First-principles data

Q: What does r2SCAN+rVV10 give for Nb4AlC3 (0001) grown on AlN (0001)A?
A: The shortest distance across is 2.07 Å and the interface dipole is -0.467 eV.

Q: What does r2SCAN+rVV10 give for hexagonal C (0001) grown on LaOCl (001)?
A: The shortest distance across is 3.42 Å and the interface dipole is -0.152 eV.

Q: What does r2SCAN+rVV10 give for P-6m2 WN(10-10) on Fm-3m RbH(100)?
A: The shortest distance across is 3.13 Å and the interface dipole is 1.50 eV.

Task: estimate the r2SCAN+rVV10 result for VN (100) grown on Li2PdO2 (011).
Answer: shortest distance across 1.93 Å and interface dipole 1.35 eV

Task: estimate the r2SCAN+rVV10 result for P63/mmc Ti3AlC2(0001) on Pna21 MgGeN2(120).
Answer: shortest distance across 1.94 Å and interface dipole 1.32 eV

Task: estimate the r2SCAN+rVV10 result for TaIr3 (111) grown on Nb2O5 (100).
Answer: shortest distance across 1.95 Å and interface dipole -0.238 eV

Q: What does r2SCAN+rVV10 give for TiN (100) grown on ZrOS (100)?
A: The shortest distance across is 2.08 Å and the interface dipole is -0.239 eV.

Task: estimate the r2SCAN+rVV10 result for TiSi (110) grown on BaSnO3 (110).
Answer: shortest distance across 1.75 Å and interface dipole -0.211 eV

Task: estimate the r2SCAN+rVV10 result for HfSi2 (010) grown on MgO (100), coincidence cell 2.
Answer: shortest distance across 1.92 Å and interface dipole 2.11 eV

Q: What does r2SCAN+rVV10 give for P-31m Ta2N(10-10) on P3221 SiO2(10-10)?
A: The shortest distance across is 2.12 Å.

Q: What does r2SCAN+rVV10 give for Cr (100) grown on CaO (100)?
A: The shortest distance across is 2.10 Å and the interface dipole is 1.96 eV.

Task: estimate the r2SCAN+rVV10 result for PtSb (10-10) grown on MgO2H2 (0001).
Answer: shortest distance across 2.72 Å and interface dipole 0.706 eV

Q: What does r2SCAN+rVV10 give for Ti (0001) grown on NiCl2 (0001)?
A: The shortest distance across is 2.53 Å.

Q: What does r2SCAN+rVV10 give for Fm-3m Pt(100) on Pnnm PtO2(110)?
A: The shortest distance across is 1.98 Å and the interface dipole is -1.35 eV.

Task: estimate the r2SCAN+rVV10 result for ZrAl3 (001) grown on BaSnO3 (100), coincidence cell 3.
Answer: shortest distance across 1.78 Å and interface dipole 0.383 eV

Task: estimate the r2SCAN+rVV10 result for SiTe2 (0001) grown on NaH (100), coincidence cell 2.
Answer: shortest distance across 3.31 Å and interface dipole 0.700 eV

Q: What does r2SCAN+rVV10 give for Cr3C2 (001) grown on K2Te (110)?
A: The shortest distance across is 2.71 Å and the interface dipole is 2.85 eV.

Q: What does r2SCAN+rVV10 give for Fm-3m Al(100) on Cmce Ba5Sb4(100)?
A: The shortest distance across is 2.92 Å and the interface dipole is 0.440 eV.

Q: What does r2SCAN+rVV10 give for Sr (0001) grown on BP (111)B?
A: The shortest distance across is 3.04 Å and the interface dipole is -1.83 eV.

Task: estimate the r2SCAN+rVV10 result for ThIr5 (0001) grown on AlSb (111)A, coincidence cell 2.
Answer: shortest distance across 2.42 Å and interface dipole 1.32 eV

Q: What does r2SCAN+rVV10 give for trigonal SiO2 (10-10) grown on LaRhO3 (110)?
A: The shortest distance across is 1.63 Å.

Task: estimate the r2SCAN+rVV10 result for Ru (0001) grown on NaF (100).
Answer: shortest distance across 2.71 Å and interface dipole 1.64 eV

Q: What does r2SCAN+rVV10 give for IrO2 (101) grown on tetragonal GeO2 (101), coincidence cell 2?
A: The shortest distance across is 1.89 Å and the interface dipole is -0.804 eV.

Task: estimate the r2SCAN+rVV10 result for Si (111) grown on Cu2MgSiSe4 (010).
Answer: shortest distance across 2.26 Å

Task: estimate the r2SCAN+rVV10 result for Al (111) grown on Li3P (0001).
Answer: shortest distance across 2.48 Å and interface dipole 1.84 eV

Task: estimate the r2SCAN+rVV10 result for SrPd2 (110) grown on CaTiO3 (001).
Answer: shortest distance across 2.40 Å and interface dipole -0.0832 eV

Task: estimate the r2SCAN+rVV10 result for ScS (100) grown on MgS (100).
Answer: shortest distance across 2.59 Å and interface dipole 0.119 eV

Task: estimate the r2SCAN+rVV10 result for Cu (111) grown on Li2O (111).
Answer: shortest distance across 2.56 Å and interface dipole 1.89 eV

Task: estimate the r2SCAN+rVV10 result for Zn (0001) grown on NdPdBi (110).
Answer: shortest distance across 2.61 Å and interface dipole 0.761 eV

Q: What does r2SCAN+rVV10 give for IrO2 (100) grown on CsPbCl3 (110)?
A: The shortest distance across is 2.24 Å and the interface dipole is 1.23 eV.

Task: estimate the r2SCAN+rVV10 result for ScSb (100) grown on CdO (100).
Answer: shortest distance across 1.97 Å and interface dipole 0.715 eV

Q: What does r2SCAN+rVV10 give for tetragonal MoO2 (100) grown on cubic ZnS (110)?
A: The shortest distance across is 2.99 Å and the interface dipole is 0.0344 eV.